First-principles data

r2SCAN+rVV10 gives HfCl4 on (2×1) Si0.5Ge0.5(100) with the dimer dangling bonds saturated by chlorine, one Cl per dimer atom (coverage 0.82 per nm², intact) (remark: one random arrangement of the alloy) a shortest nonbonded distance from adsorbate Hf to surface Cl of 3.52 Å and a largest change in Hf-Cl bond length on adsorption of 0.011 Å.